DFT results

a-GaZnO (Ga:Zn = 1:5), Zn atom (bonded to 4 O; 3.79 Å from the defect) at an O vacancy holding one H (charge -1; as H on metal; the missing O was bonded to 4 Zn; nearest metals Zn at 1.9 Å, Zn at 2.0 Å, Zn at 2.1 Å, Zn at 2.2 Å and Zn at 3.4 Å) / LAK on r2SCAN geometries (remark: such values missed their lab check; a learned potential made the glass; it may ionize in a larger cell; metals trap two of the electrons, and in HSE06 such forms are almost never as stable as charge +1) / ⁶⁷Zn quadrupolar coupling constant C_Q: -10.8 MHz
rutile titanium dioxide, substitutional Tc impurity at the Ti site (Tc_Ti), charge -2, spin 3/2, about Cs symmetry, nucleus: O with 2 Ti at 1.87 to 2.01 Å and 1 Tc at 1.97 Å, 1.97 Å from the atom with the most spin / HSE06 hybrid DFT (remark: this charge is never the stable one) / smallest-magnitude principal value of the ¹⁷O hyperfine tensor: 3.73 MHz / ¹⁷O HFC principal value A_ii (second largest in magnitude): 4.41 MHz / principal component of A(¹⁷O) with the largest absolute value: 5.75 MHz / core spin-polarisation contribution to A_iso(¹⁷O): 0.81 MHz
missing C atom near the SiO2/4H-SiC(1-100) interface, 2.0 Å into the 4H-SiC from interface 1, at a site bonded to 4 Si / HSE06 hybrid DFT (remark: one site in one model; the defect moves or rebonds away from this site; this method missed its lab check; includes rebonding) / ε_vert(+1 → 0) − E_VBM of 4H-SiC: 2.94 eV / E_relax after vertical transition (+1 → 0): 0.95 eV / ε_vert(0 → +1) − E_VBM of 4H-SiC: 0.58 eV / E_relax after vertical transition (0 → +1): 1.41 eV / ΔQ (+1/0): 15.2 amu^½ Å
Ta-doped α-Ga2O3 (R-3c) with 3.12% of the Ga sites substituted (1.3×10²¹ cm⁻³), periodic array of neutral dopants, at the undoped r2SCAN lattice, site symmetry 1, no spin-orbit coupling / TASK on r2SCAN geometries (remark: not checked against measurements; another form is close in energy, and other methods may prefer it; dopant states pin the Fermi level, so the carrier count is an estimate) / E_F − E_C: 0.876 eV
bare InAs (110) substrate, N atom (in H3N2; bonded to 2 H and N, and to In of the surface) of the adsorbed product of the step N2H4 → NHNH2* + H* (N2H4 dissociates at a bond to H), coverage 0.64 per nm² / r2SCAN+rVV10 (remark: the product may have lower forms) / length of the N–H bond: 1.02 Å / r(N-N): 1.45 Å / interatomic distance of the N-In bond (adsorbate to substrate): 2.40 Å / height above the topmost non-hydrogen atom of the adsorbate-free surface: 1.1 Å
uncoated NiAl(110) substrate, ordered monolayer of the thiol C11H24OS (R-SH → RS* + ½ H2, R = 11-hydroxyundecyl), 3.46 molecules per nm², 2 per cell / optB88-vdW on rev-vdW-DF2 geometries (remark: not checked against measurements) / monolayer formation energy per molecule from the uncoated substrate and the vapor (negative values favorable): -2.36 eV
non-crystalline SiO2 carrying 4.1 OH per nm² of surface, C atom (in a molecule with no bond to the surface; bonded to 3 H and C; one of 2 alike) of intact adsorbed acetylacetone (enol), coverage 0.69 per nm² / HSE06 ΔSCF on r2SCAN+rVV10 geometries (remark: not checked against measurements; one small patch, and a learned potential made the glass; the surface is metastable, as it has a lower form) / core-level C 1s binding-energy shift relative to C bonded to 3 H and C in gaseous Hacac, a mean over 2 such atoms: -0.42 eV
GaAlSb2 (P-4m2, no. 115), H interstitial (H_i), an ordered alloy / DD-RSH-CAM (remark: a lower state may be missing; spin-orbit coupling matters here, and is left out; this method missed its lab check) / transition level ε(1+/1-) measured from the VBM: 0.47 eV / transition level ε(1+/1-) measured down from the CBM: 0.69 eV
a-GaZnO (Ga:Zn = 1:1), Zn atom (bonded to 4 O; 3.49 Å from the defect) at an O vacancy (charge +2; the missing O was bonded to 1 Ga and 3 Zn; nearest metals Ga at 2.2 Å, Zn at 2.7 Å, Zn at 2.8 Å, Zn at 2.8 Å and Zn at 3.1 Å) / LAK on r2SCAN geometries (remark: such values missed their lab check; a learned potential made the glass; includes a lasting rearrangement of the glass) / ⁶⁷Zn quadrupolar coupling constant C_Q: 16.8 MHz
4H-SiC(000-1), with one H on each top C atom, after adsorbing 4.1 HF per nm², 0.98 nm² cell / r2SCAN+rVV10 (remark: a rebuilt layer, which a real surface needn't reach; on the hexagonally stacked one of this polytype's two terraces) / mean net atomic charge (Bader) before modification, surface C that gains 1 added H neighbours: -2.54 e / mean Bader charge of surface C bonded to 1 added H, after modification: -1.82 e / pre-modification average C–Si back-bond distance (bonds that remain unbroken) at surface C sites that bind 1 added H: 1.879 Å / mean C–Si back-bond length after modification, intact back bonds of surface C bonded to 1 added H: 1.867 Å
Ge(100)-(2×1) with one SH and one H coadsorbed on each dimer in a non-alternating arrangement along the row, Zn atom (in C2H5Zn; bonded to C, and to 2 S of the surface) of the adsorbed product of the step S-H* + ZnEt2 → S-ZnEt* + C2H6, coverage 0.78 per nm² / HSE06 ΔSCF on r2SCAN+rVV10 geometries (remark: not checked against measurements; the product may have lower forms) / Zn 2p3/2 core-level shift vs. Zn bonded to 2 C in gas-phase diethylzinc: -1.47 eV
vacancy on the Ga site near the interface of HfO2 and GaAs (110), 3.3 Å into the GaAs from interface 2, the lower (110) face of GaAs against HfO2, at a site bonded to 4 As / HSE06 hybrid DFT (remark: one site in one model; this method missed its lab check) / isotropic hyperfine coupling constant A_iso of the 75As nucleus with the most spin density, charge state -2: 425.9 MHz
reaction Ni(EtCp)2* → Ni(cyclo[C(CHCH3)CHCHCHCH])(EtCp)* + H* on Ni/Si-terminated NiSi(111) precovered with 7.8 Ni per nm², 1.54 nm² cell / r2SCAN+rVV10//rev-vdW-DF2 (remark: the same calculation in rev-vdW-DF2 missed its lab check on clean surfaces' barriers) / saddle-point energy with respect to the gaseous reactant: -1.55 eV
monoclinic hafnium oxide (P21/c, no. 14), Ba–vacancy defect pair (Ba_Hf–V_O), charge +1, spin 1/2, on the O site with 3 Hf at a mean 2.08 Å, about C1 symmetry, nucleus: O with 3 Hf at 2.05 to 2.18 Å and 1 O at 2.31 Å, 2.31 Å from the atom with the most spin / r2SCAN on HSE06 geometries (remark: this charge is never the stable one) / electric quadrupole interaction constant eQV_zz/h of O-17: -3.39 MHz / net unpaired spin inside the atomic Voronoi polyhedron: 0.244 electrons
bare (111)-oriented bixbyite In2O3 surface, etch step *OH + *OH → *O + H2O(g) (H2O forming from OH and a neighbouring OH; once the site has reacted with 2 HF), 1.78 nm² cell / HSE06-D3(BJ)//r2SCAN+rVV10 (remark: not checked against measurements; a better way to the gas may need less; the initial surface may have a lower form) / max(E_later − E_earlier) over all pairs of states on the reaction pathway, desorption included: 2.67 eV
C2H2/Ir(100) adsorption system / detailed balance with unit sticking on optB88-vdW//rev-vdW-DF2 (remark: the same calculation in rev-vdW-DF2 missed its lab check on binding energies) / log10 of the desorption rate constant in s⁻¹ at 200 °C: -20.1 / log10 of the desorption rate constant in s⁻¹ at 300 °C: -13.6 / log10 of the desorption rate constant in s⁻¹ at 400 °C: -9.0
SiHCl3 adsorbed on Si-terminated tetragonal MoSi2(112) precovered with 5.6 I per nm², 1.24 nm² cell / optB88-vdW//rev-vdW-DF2 (remark: the same calculation in rev-vdW-DF2 missed its lab check on clean surfaces; the surface itself rearranges; the search may have missed a lower arrangement of the layer) / adsorption energy E_ads (negative = bound): -0.45 eV / E_ads − E_ads(clean surface), positive if weaker: 0.05 eV
a-GaZnO (Ga:Zn = 2:1), O atom (bonded to 3 Ga; 3.96 Å from the defect) at an O vacancy with one H 4.1 Å away (charge -1; as H on metal; the missing O was bonded to 2 Ga and 1 Zn; the metals nearest to the vacant site are Zn at 1.3 Å, Ga at 1.4 Å, Ga at 2.5 Å, Ga at 3.3 Å and Ga at 3.7 Å) / HSE06 on r2SCAN geometries (remark: such values missed their lab check; a learned potential made the glass; metals trap two of the electrons; includes a lasting rearrangement of the glass) / C_Q(¹⁷O): 6.10 MHz
polar orthorhombic (Pca21) Hf0.5Zr0.5O2 with Zn on 3.12% of the cation sites and compensating vacancies on 1.56% of the O sites, (001) film at 0% biaxial strain, one quasi-random Zr16Hf15ZnO63 cell, uniform polarization reversal with oxygen crossing the cation planes, through Pbcm / r2SCAN meta-GGA (remark: the same calculation in r2SCAN+rVV10 missed its lab check; real films switch at far lower fields) / homogeneous-switching coercive field from the path's steepest slope, forward: 16.3 MV/cm / ideal coercive field from the steepest point of the switching energy profile, backward: 16.3 MV/cm
shorted FeCAP made of (001)-oriented Pca21 Hf0.5Zr0.5O2 and (111)-oriented, titanium-terminated TiN electrodes, 8 cation planes thick, ordered alloy, rock-salt TiN strained to fit the film, abrupt single-domain model, polarization counted from cubic fluorite, with Ta in place of the metal of the electrode's first plane at its top interface, polarized away from the top interface / r2SCAN+rVV10 (remark: not checked against measurements; the film became distorted at an interface) / normalized out-of-plane polarization P/P_bulk in the middle of the film: 89 %
tungsten disilicide (WSi2) (I4/mmm, no. 139), substitutional Ge impurity at the Si site (Ge_Si), rich limits set by the pure elements or spontaneous vacancies, ignoring other compounds / r2SCAN meta-GGA (remark: not checked against measurements; may not be converged with the cell's size) / solution energy of Ge under W-rich conditions, relative to bulk Ge: 0.34 eV / solution energy of Ge under Si-rich conditions, relative to bulk Ge: 0.80 eV
MgO (Fm-3m), Sc on Mg's site next to interstitial H, charge +1, spin 1/2, about C3v symmetry, nucleus: Sc with 1 H at 1.93 Å and 6 O at 2.11 to 2.13 Å, part of the defect, 1.93 Å from the atom with the most spin / r2SCAN on HSE06 geometries (remark: not checked against measurements; this charge is never the stable one) / eQV_zz/h at the ⁴⁵Sc nucleus: 4.90 MHz
amorphous In-Ga oxide (In:Ga = 2:1), O atom (bonded to 2 In and 1 Ga; 2.98 Å from the defect) at interstitial H (charge -1; as H on metal; nearest metals In at 1.9 Å, In at 2.3 Å, Ga at 3.0 Å, Ga at 3.1 Å and In at 3.2 Å) / LAK on r2SCAN geometries (remark: such values missed their lab check; a learned potential made the glass; usually not the lowest form at this charge; the sign means little, as η is near 1) / C_Q(¹⁷O): 4.72 MHz
monoclinic zirconia (P21/c, no. 14), substitutional Ni impurity at the Zr site (Ni_Zr), net spin 2 μB at charge -2 and 1 μB at charge -3 / HSE06 hybrid DFT / transition level ε(2-/3-) measured from the VBM: 5.13 eV / transition level ε(2-/3-) measured down from the CBM: 0.16 eV